Computed values

KLi2F3 (space group Immm) | PET-MAD-S 1.6+D3(BJ) (machine-learned potential) | formation energy: -3.16 eV/atom
Zr2CSb (space group P6_3/mmc) | r2SCAN | density: 7.277 g/cm³ | mean distance to the nearest neighbour: 2.510 Å | lattice constant a: 3.461 Å | lattice constant c: 13.91 Å | mean distance from the Zr site to its 3 nearest neighbours: 2.341 Å